Simulation summary

Ba<sub>3</sub>Te<sub>2</sub>O<sub>9</sub> (R-3c, No. 167) by r2SCAN meta-GGA -> specific heat capacity at constant volume c<sub>V</sub> (T = 298 K) 0.340 J/(g K)
monoclinic RbTaO<sub>3</sub>, holes by r2SCAN+SOC (remark: The holes are so heavy that they may hop rather than move in bands, which the calculation assumes) -> S (600 K, doping 1e+18 cm⁻³) 780 μV K⁻¹, S (600 K, doping 1e+19 cm⁻³) 582 μV K⁻¹, S (600 K, doping 1e+20 cm⁻³) 384 μV K⁻¹, S (600 K, doping 1e+21 cm⁻³) 184 μV K⁻¹
MgZn4Se5 (P3m1) by r2SCAN meta-GGA -> ordinary refractive index 2.424, index of refraction for c-polarized light 2.413
Ta<sub>2</sub>Se (P4/nmm, No. 129), T = 600 K by r2SCAN+rVV10 -> median v<sub>g</sub> (heat carriers, lowest-κ direction) 1.3 km s⁻¹, median lifetime of heat-carrying phonons along the direction of lowest thermal conductivity 53 ps